Sn2Mg6Sr (space group P4/mmm, #123), bismuth substitutional on tin, on 1 of 8 sublattice sites
functional: DFT (LDA)
remark: doubtful
DOS within ~0.4 eV of E_F: 0.379 states/eV per atom

BaAu4In6 (space group P-6m2)
functional: DFT-HSE06
remark: doubtful
DOS within ~0.4 eV of E_F: 0.345 states/eV per atom

Sr5As3 (space group P63/mcm, #193)
functional: DFT-PBEsol
DOS within ~0.4 eV of E_F: 0.271 states/eV per atom

TaSi2 (space group P3212, #153), sodium substitutional on tantalum, on 1 of 9 sublattice sites
functional: DFT-HSE06
DOS within ~0.4 eV of E_F: 0.224 states/eV per atom

V3TaTe8 (space group P-6m2, #187), selenium substitutional on tellurium (site 4 of 4), on 1 of 24 sublattice sites
functional: rVV10
DOS within ~0.4 eV of E_F: 0.663 states/eV per atom
spin polarization around the Fermi energy: -5.78 %
total spin moment m_s of the cell: 8.673 μ_B
maximum spin magnetic moment on a single atom: 1.036 μ_B

AuScMg (space group P-62m, #189), silver substitutional on gold (next to 3 Mg and 6 Sc), on 1 of 9 sublattice sites
functional: DFT-r2SCAN
DOS within ~0.4 eV of E_F: 0.773 states/eV per atom

Ti3SnC (space group Pm-3m)
functional: DFT-HSE06
DOS within ~0.4 eV of E_F: 0.799 states/eV per atom
elastic tensor component C11: 113.5 GPa
elastic tensor component C12: 194.0 GPa
elastic tensor component C44: 2.76 GPa

Pd5PtAs (space group P4/mmm, #123), silicon substitutional on arsenic, on 1 of 4 sublattice sites
functional: SOGGA
DOS within ~0.4 eV of E_F: 0.874 states/eV per atom

Sn6Au5PtSb6 (space group P1, #1), intermediate pair
functional: DFT-PBEsol
remark: doubtful
DOS within ~0.4 eV of E_F: 0.490 states/eV per atom

SnMo3S7Te (space group P3m1, #156), antimony substitutional on molybdenum (site 1 of 3), 8.33% Sb doping
functional: DFT (LDA)
DOS within ~0.4 eV of E_F: 0.155 states/eV per atom

Cr9Mo4 (space group R-3m, #166)
functional: DFT-r2SCAN
DOS within ~0.4 eV of E_F: 1.100 states/eV per atom

Mn13Si3 (space group Pm-3m, #221), neutral silicon antisite on the manganese site (site 2 of 4), 32 atoms per supercell
functional: DFT-r2SCAN
remark: doubtful
DOS within ~0.4 eV of E_F: 0.587 states/eV per atom
spin polarization around the Fermi energy: 99.17 %
total spin moment m_s of the cell: 11 μ_B
maximum spin magnetic moment on a single atom: 3.093 μ_B